Simulation summary

the RuO2(110)-supported In_3 cluster (bare support) (most stable structure located, not reacted with the substrate) was studied in DFT-PBEsol (remark: the same calculation in r2SCAN+rVV10 missed its lab check; the slab's magnetism may be an artefact), where its −E_form per atom of the adsorbed cluster, relative to isolated adatoms (positive = stable) equals -0.02 eV, its adatom detachment energy (one atom, final state an isolated adatom) equals -0.10 eV and its Eb/n relative to isolated gas-phase atoms (positive = bound) equals 3.06 eV.